Simulation summary

| Formula | Space group | Case | Theory | Remark | Result |
|---|---|---|---|---|---|
| gas-phase dissociative electron attachment e⁻ + AlH2(NEt2) → AlH(NEt2) + H⁻ | - | - | CCSD(T)//ωB97X-D3(BJ) | not checked against measurements | thermodynamic threshold (T = 0 K) 2.94 eV |
| H-capped In0.5Ga0.5P(001)-2×2 | - | reaction AsH3(g) + H* → AsH2* + H2(g) (exchange with a surface group; the molecule's H atom bonds to the surface group's H atom, and the rest of the molecule stays on the surface) at a surface P atom, 1.28 nm² periodic cell with one H atom on every dimer | r²SCAN+rVV10 | not checked against measurements; one random arrangement of the alloy | surface reaction barrier from the adsorbed reactant, E_act 1.37 eV; ΔE‡ measured from the infinitely separated reactants 1.04 eV; reverse barrier from the adsorbed products 0.67 eV; maximum uphill energy along the full pathway through desorption, from any state to any later one 1.37 eV |
| quartz (silicon dioxide) | No. 154 | complex formed by an interstitial H atom and a B dopant on a Si site, μ_tot(q = -1) = 1 μB, μ_tot(q = -2) = 0 μB | DFT-r2SCAN | one charge is never the lowest (negative U); it has rearranged away from the named sites; the pair isn't bound at some charges; such values missed their lab check | E_rel (q = -1, from the q = -2 geometry) 2.41 eV; E_rel (q = -2, from the q = -1 geometry) 2.71 eV |
| gas-phase reaction Hf(OiPr)4 + H2S → Hf(OiPr)3(SH) + iPrOH | - | - | r²SCAN-D4//PBE0-D3(BJ) | not checked against measurements; the saddle lies below the separated products; the barrier from the reactants' complex may be much higher | one-step enthalpic barrier at 298 K, measured from the isolated reactants -5.1 kJ/mol |
| AlP | F-43m | As on P's site at the intrinsic stacking fault on (111), charge 0 | r²SCAN (VASP) | - | net atomic charge of As from Bader analysis, site nearest the fault plane -2.0 e; closest arsenic–aluminum contact at the position nearest the plane of the fault 2.432 Å; distance of the As atom from its nominal position when occupying the site nearest the fault plane 0.00 Å; Bader charge of As far from the fault -2.0 e; shortest As–Al bond length far from the fault 2.431 Å; off-center displacement of As far from the fault 0.00 Å |
| ruthenium metal (Ru) | - | Cr-vacancy complex, in the most stable geometry along its diffusion pathway | RPBE | a rival form or path lies close; the same calculation in PBEsol missed its lab check | relaxation volume -5.8 Å3 |
| NiSi(010) surface step SiHF2(ad) → SiF2(ad) + H(ad) (Ni/Si-terminated, cell edges b < a < c) | - | - | optB88-vdW//rev-vdW-DF2 | not checked against measurements | reaction energy for separately adsorbed reactants and products -0.43 eV |
| the gas-phase reaction Si(NMe2)3(NEt2) → SiH(NMe2)3 + EtN=CHMe | - | - | ωB97M-V//PBE0-D3(BJ) | not checked against measurements | one-step activation enthalpy at 298 K 310.1 kJ/mol; activation Gibbs energy ΔG‡ at 298 K and 1 bar for a single step 315 kJ/mol; activation Gibbs energy ΔG‡ at 500 K and 1 bar for a single step 317 kJ/mol; activation Gibbs energy ΔG‡ at 700 K and 1 bar for a single step 319 kJ/mol |
| gaseous 4-methylamino-3-penten-2-one (Hacnac) | - | C atom (bonded to 3 H and C; C-C 1.49 Å), in the isolated-molecule limit | r²SCAN+rVV10 | - | bond distance R(C–H) 1.09 Å |
| gas-phase ion-pair formation e⁻ + SiCl2(NMe2)2 → SiCl(NMe2)2⁺ + Cl⁻ + e⁻ | - | - | r²SCAN-D4//ωB97X-D3(BJ) | not checked against measurements | thermodynamic threshold (T = 0 K) 7.10 eV |
| polar orthorhombic (Pca21) Hf0.5Zr0.5O2 with Ce on 6.25% of the cation sites | - | (001) film at -2% biaxial strain, one quasi-random Hf15Zr15Ce2O64 cell | r²SCAN+rVV10 | - | volume/cation 33.10 Å3; average anion off-centring along the polar direction, relative to the fluorite sites 0.293 Å; mean in-plane stress (tensile positive) -9.8 GPa |
| gaseous SiF(CH3)3 | - | 10 Pa in 100 Pa of N2 | unimolecular rate theory on CCSD(T)//PBE0-D3(BJ) | the same calculation in ωB97M-V missed its lab check on main-group rates; faster routes may be missing | common logarithm of the total one-step unimolecular decomposition rate constant, in s⁻¹, at 100 °C -35.1; common logarithm of the total one-step unimolecular decomposition rate constant, in s⁻¹, at 200 °C -24.5; common logarithm of the total one-step unimolecular decomposition rate constant, in s⁻¹, at 300 °C -17.1; common logarithm of the total one-step unimolecular decomposition rate constant, in s⁻¹, at 400 °C -11.8; temperature giving a total first-order rate constant of 0.01 s⁻¹ for one-step unimolecular decomposition 720 °C |